Y2WO6 [P212121], valence-band holes; r2SCAN+SOC (remark: The holes are so heavy that they may hop rather than move in bands, which the calculation assumes); Seebeck coefficient α for a doping density of 1e+18/cm³ at room temperature: 690 uV/K; Seebeck coefficient α for a doping density of 1e+19/cm³ at room temperature: 491 uV/K; Seebeck coefficient α for a doping density of 1e+20/cm³ at room temperature: 293 uV/K; Seebeck coefficient α for a doping density of 1e+21/cm³ at room temperature: 107 uV/K
MgAl2S4 [Pnma], conduction-band electrons; r2SCAN+SOC; Seebeck coefficient α for a doping density of 1e+21/cm³ at room temperature: -28 uV/K
Bi2In4S9 [P21/m], conduction-band electrons; r2SCAN+SOC; Seebeck coefficient α for a doping density of 1e+21/cm³ at room temperature: -12 uV/K
La3RuI3 [P21/m], conduction-band electrons; r2SCAN+SOC (remark: The undoped crystal's own electrons and holes change the coefficient by 10 μV/K or more up to 10²⁰ per cm³ at 300 K, up to 10²¹ at 600 K and up to 10²¹ at 900 K, and the second set's often at heavier doping and lower temperature too. Those values, of which some even have their sign reversed, hang on the overlap, and on giving electrons and holes the same relaxation time. r2SCAN can close a real gap); Seebeck coefficient α for a doping density of 1e+19/cm³ at room temperature: -3 uV/K; Seebeck coefficient α for a doping density of 1e+21/cm³ at room temperature: -28 uV/K
Hf3Ir5B2 [P4/mbm], conduction-band electrons; r2SCAN+SOC (remark: The undoped crystal's own electrons and holes change the coefficient by 10 μV/K or more up to 10²¹ per cm³ at 300 K, up to 10²¹ at 600 K and up to 10²¹ at 900 K, and the second set's often at heavier doping and lower temperature too. Those values hang on the overlap, and on giving electrons and holes the same relaxation time. r2SCAN can close a real gap. HSE06 gives these bands no gap); Seebeck coefficient α for a doping density of 1e+18/cm³ at room temperature: -1 uV/K; Seebeck coefficient α for a doping density of 1e+19/cm³ at room temperature: -1 uV/K; Seebeck coefficient α for a doping density of 1e+20/cm³ at room temperature: -1 uV/K; Seebeck coefficient α for a doping density of 1e+21/cm³ at room temperature: -1 uV/K
Ag2MgO4 [I41/a], holes; HSE06+SOC; Seebeck coefficient α for a doping density of 1e+18/cm³ at room temperature: 704 uV/K; Seebeck coefficient α for a doping density of 1e+19/cm³ at room temperature: 506 uV/K; Seebeck coefficient α for a doping density of 1e+20/cm³ at room temperature: 311 uV/K; Seebeck coefficient α for a doping density of 1e+21/cm³ at room temperature: 143 uV/K
YAgO2 [P63/mmc], electrons; HSE06+SOC; Seebeck coefficient α for a doping density of 1e+21/cm³ at room temperature: -28 uV/K
Ba2Mg2Sb3 [C2/m], valence-band holes; HSE06+SOC; Seebeck coefficient α for a doping density of 1e+21/cm³ at room temperature: 0 uV/K
ThCr2B6 [Immm], valence-band holes; HSE06+SOC; Seebeck coefficient α for a doping density of 1e+18/cm³ at room temperature: 4 uV/K; Seebeck coefficient α for a doping density of 1e+19/cm³ at room temperature: 4 uV/K; Seebeck coefficient α for a doping density of 1e+20/cm³ at room temperature: 4 uV/K; Seebeck coefficient α for a doping density of 1e+21/cm³ at room temperature: 4 uV/K
Sr3Rh8B6 [Fmmm], electrons; r2SCAN+SOC (remark: The undoped crystal's own electrons and holes change the coefficient by 10 μV/K or more up to 10²¹ per cm³ at 300 K, up to 10²¹ at 600 K and up to 10²¹ at 900 K, and the second set's often at heavier doping and lower temperature too. Those values, of which some even have their sign reversed, hang on the overlap, and on giving electrons and holes the same relaxation time. r2SCAN can close a real gap); Seebeck coefficient α for a doping density of 1e+18/cm³ at room temperature: 3 uV/K; Seebeck coefficient α for a doping density of 1e+19/cm³ at room temperature: 3 uV/K
perovskite ZnGeO3 [Pnma], valence-band holes; HSE06+SOC; Seebeck coefficient α for a doping density of 1e+18/cm³ at room temperature: 730 uV/K; Seebeck coefficient α for a doping density of 1e+19/cm³ at room temperature: 532 uV/K; Seebeck coefficient α for a doping density of 1e+20/cm³ at room temperature: 336 uV/K; Seebeck coefficient α for a doping density of 1e+21/cm³ at room temperature: 155 uV/K
K5AuP2 [P63/mmc], conduction-band electrons; HSE06+SOC; Seebeck coefficient α for a doping density of 1e+20/cm³ at room temperature: -47 uV/K
ZnS [P3m1], holes; HSE06+SOC; Seebeck coefficient α for a doping density of 1e+18/cm³ at room temperature: 542 uV/K; Seebeck coefficient α for a doping density of 1e+19/cm³ at room temperature: 347 uV/K; Seebeck coefficient α for a doping density of 1e+20/cm³ at room temperature: 172 uV/K
19H-SiC [P3m1], electrons; r2SCAN+SOC; Seebeck coefficient α for a doping density of 1e+18/cm³ at room temperature: -464 uV/K; Seebeck coefficient α for a doping density of 1e+19/cm³ at room temperature: -268 uV/K; Seebeck coefficient α for a doping density of 1e+20/cm³ at room temperature: -106 uV/K
Sr2Pb [Pnma], valence-band holes; r2SCAN+SOC (remark: The undoped crystal's own electrons and holes change the coefficient by 10 μV/K or more up to 10¹⁹ per cm³ at 600 K and up to 10²⁰ at 900 K, and the second set's often at heavier doping and lower temperature too. Those values, of which some even have their sign reversed, hang on the gap, and on giving electrons and holes the same relaxation time. r2SCAN usually makes a gap too narrow. HSE06 gives these bands a gap of 0.12 eV); Seebeck coefficient α for a doping density of 1e+21/cm³ at room temperature: 23 uV/K
TlPO3 [P21/c], conduction-band electrons; HSE06+SOC; Seebeck coefficient α for a doping density of 1e+21/cm³ at room temperature: -22 uV/K
BiSb3Te6 [R-3m], valence-band holes; r2SCAN+SOC (remark: The undoped crystal's own electrons and holes change the coefficient by 10 μV/K or more up to 10¹⁸ per cm³ at 300 K, up to 10¹⁹ at 600 K and up to 10²⁰ at 900 K, and the second set's often at heavier doping and lower temperature too. Those values hang on the gap, and on giving electrons and holes the same relaxation time. r2SCAN usually makes a gap too narrow. HSE06 gives these bands a gap of 0.14 eV); Seebeck coefficient α for a doping density of 1e+21/cm³ at room temperature: 30 uV/K
CuAuTeSe3 [P21/m], valence-band holes; HSE06+SOC; Seebeck coefficient α for a doping density of 1e+21/cm³ at room temperature: 45 uV/K
ErIr3B2 [P6/mmm], valence-band holes; DFT-HSE06; Seebeck coefficient α for a doping density of 1e+18/cm³ at room temperature: -4 uV/K; Seebeck coefficient α for a doping density of 1e+19/cm³ at room temperature: -4 uV/K; Seebeck coefficient α for a doping density of 1e+20/cm³ at room temperature: -4 uV/K; Seebeck coefficient α for a doping density of 1e+21/cm³ at room temperature: -4 uV/K
LaAlTeO6 [P-31c], valence-band holes; HSE06+SOC; Seebeck coefficient α for a doping density of 1e+18/cm³ at room temperature: 764 uV/K; Seebeck coefficient α for a doping density of 1e+19/cm³ at room temperature: 566 uV/K; Seebeck coefficient α for a doping density of 1e+20/cm³ at room temperature: 367 uV/K; Seebeck coefficient α for a doping density of 1e+21/cm³ at room temperature: 170 uV/K
KLiO [Cmce], holes; HSE06+SOC; Seebeck coefficient α for a doping density of 1e+18/cm³ at room temperature: 813 uV/K; Seebeck coefficient α for a doping density of 1e+19/cm³ at room temperature: 614 uV/K; Seebeck coefficient α for a doping density of 1e+20/cm³ at room temperature: 416 uV/K; Seebeck coefficient α for a doping density of 1e+21/cm³ at room temperature: 217 uV/K
Rb2Au3Tl [Pmma], valence-band holes; HSE06+SOC; Seebeck coefficient α for a doping density of 1e+19/cm³ at room temperature: -4 uV/K; Seebeck coefficient α for a doping density of 1e+21/cm³ at room temperature: 3 uV/K
ordered Bi2Te2.5Se0.5 [C2/m], valence-band holes; r2SCAN+SOC (remark: The undoped crystal's own electrons and holes change the coefficient by 10 μV/K or more up to 10²¹ per cm³ at 300 K, up to 10²¹ at 600 K and up to 10²¹ at 900 K, and the second set's often at heavier doping and lower temperature too. Those values, of which some even have their sign reversed, hang on the overlap, and on giving electrons and holes the same relaxation time. r2SCAN can close a real gap. HSE06 gives these bands no gap); Seebeck coefficient α for a doping density of 1e+20/cm³ at room temperature: -9 uV/K
RbCu2Br3 [Cmcm], valence-band holes; HSE06+SOC (remark: The holes are so heavy that they may hop rather than move in bands, which the calculation assumes); Seebeck coefficient α for a doping density of 1e+18/cm³ at room temperature: 712 uV/K; Seebeck coefficient α for a doping density of 1e+19/cm³ at room temperature: 514 uV/K; Seebeck coefficient α for a doping density of 1e+20/cm³ at room temperature: 323 uV/K; Seebeck coefficient α for a doping density of 1e+21/cm³ at room temperature: 164 uV/K
Rb4Mg3H10 [Cmce], electrons; HSE06+SOC; Seebeck coefficient α for a doping density of 1e+21/cm³ at room temperature: -38 uV/K
β-GaS [P63/mmc], holes; r2SCAN+SOC; Seebeck coefficient α for a doping density of 1e+21/cm³ at room temperature: 29 uV/K
ScRhSi2 [Pnma], conduction-band electrons; r2SCAN+SOC (remark: The undoped crystal's own electrons and holes change the coefficient by 10 μV/K or more up to 10²¹ per cm³ at 300 K, up to 10²¹ at 600 K and up to 10²¹ at 900 K, and the second set's often at heavier doping and lower temperature too. Those values, of which some even have their sign reversed, hang on the overlap, and on giving electrons and holes the same relaxation time. HSE06 gives these bands no gap); Seebeck coefficient α for a doping density of 1e+20/cm³ at room temperature: 3 uV/K; Seebeck coefficient α for a doping density of 1e+21/cm³ at room temperature: 8 uV/K
Si(CN2)2 [Pn-3m], conduction-band electrons; HSE06+SOC; Seebeck coefficient α for a doping density of 1e+18/cm³ at room temperature: -672 uV/K; Seebeck coefficient α for a doping density of 1e+19/cm³ at room temperature: -476 uV/K; Seebeck coefficient α for a doping density of 1e+20/cm³ at room temperature: -295 uV/K; Seebeck coefficient α for a doping density of 1e+21/cm³ at room temperature: -130 uV/K
Li8PbO6 [R-3], valence-band holes; HSE06+SOC; Seebeck coefficient α for a doping density of 1e+18/cm³ at room temperature: 789 uV/K; Seebeck coefficient α for a doping density of 1e+19/cm³ at room temperature: 590 uV/K; Seebeck coefficient α for a doping density of 1e+20/cm³ at room temperature: 393 uV/K; Seebeck coefficient α for a doping density of 1e+21/cm³ at room temperature: 202 uV/K
FeSn2(CN)6 [P-3], valence-band holes; HSE06+SOC; Seebeck coefficient α for a doping density of 1e+18/cm³ at room temperature: 666 uV/K; Seebeck coefficient α for a doping density of 1e+19/cm³ at room temperature: 470 uV/K; Seebeck coefficient α for a doping density of 1e+20/cm³ at room temperature: 284 uV/K; Seebeck coefficient α for a doping density of 1e+21/cm³ at room temperature: 138 uV/K
Ca4(CN2)N2 [Pnma], conduction-band electrons; r2SCAN+SOC; Seebeck coefficient α for a doping density of 1e+21/cm³ at room temperature: -15 uV/K
LaNb7O19 [P321], conduction-band electrons; r2SCAN+SOC; Seebeck coefficient α for a doping density of 1e+18/cm³ at room temperature: -648 uV/K; Seebeck coefficient α for a doping density of 1e+19/cm³ at room temperature: -450 uV/K; Seebeck coefficient α for a doping density of 1e+20/cm³ at room temperature: -251 uV/K; Seebeck coefficient α for a doping density of 1e+21/cm³ at room temperature: -47 uV/K